Calculations on CdHg2Zn2Te5 (C2) with Stillinger-Weber (force field) yield a min. optical phonon freq. at Γ (imag. as negative) of 59.61 1/cm.
With MGGAC, we obtain for NbRhAu(110) surface (I4mm) (d$_{slab}$ = 4.7 Å) a N(E) within ~0.2 eV of E$_{F}$ of 0.784 states/eV per atom.
With r2SCAN+D3(BJ)-ATM, we obtain for KGeVCl6 (P312) a largest local spin magnetic moment μ$_{spin}$ of 2.086 Bohr magnetons.
With DFT (r2SCAN), we obtain for LaNbMnGe$_{2}$(100) surface (I$\bar{4}$m2) (d$_{slab}$ = 8.1 Å) a total magnetic moment per atom of 0.55 μB per atom.
Calculations on WRhPt(110) surface (Imm2) (d$_{slab}$ = 8.9 Å) with DFT (r2SCAN) yield a surface energy of 2.46 J/m2.
Calculations on Sr$_{2}$O$_{5}$I(100) surface (C2) (d$_{slab}$ = 9.1 Å) with vdW-DF-cx (remark: doubtful: it includes the strain energy of another functional's geometry) yield a surface energy of 1.02 J/m2.
Calculations on Si$_{4}$C$_{3}$Ge (Pmn2$_{1}$) with DFT-PBEsol yield a ΔE$_{f}$ of 0.11 eV per atom.
With DFT (r2SCAN), we obtain for P on the N site (site 2 of 2) in hexagonal ditantalum nitride (P$\bar{3}$1m) (1 out of 9) a N(E) within ~0.4 eV of E$_{F}$ of 0.372 states/eV per atom.
Calculations on Hf$_{2}$ZrSn$_{2}$S$_{10}$ (Cm) with r2SCAN+rVV10 yield a m$_{e}$* of 0.54 m_e.
With hybrid DFT (HSE06), we obtain for Cd on the Cu site in cuprous chromite (Cmcm) (1 out of 8) (remark: doubtful) a total spin magnetic moment of the cell of 0.500 Bohr magnetons and a largest local spin magnetic moment μ$_{spin}$ of 2.840 Bohr magnetons.
With DFT (r2SCAN), we obtain for Sn substituting for Bi in Ba2ZnBi2 (C2/c) (1 in 12) a calculated largest E$_{g}$ near the Fermi energy of 0.301 eV and a calculated highest occupied to lowest unoccupied eigenvalue gap of 0.000 eV.
Calculations on Na$_{2}$PtI$_{6}$ (R$\bar{3}$) with PET-OMat-S+D3(BJ) (machine-learned potential) yield an elastic stiffness constant C$_{44}$ of 10.77 GPa and a Hill-averaged Poisson ratio of 0.290.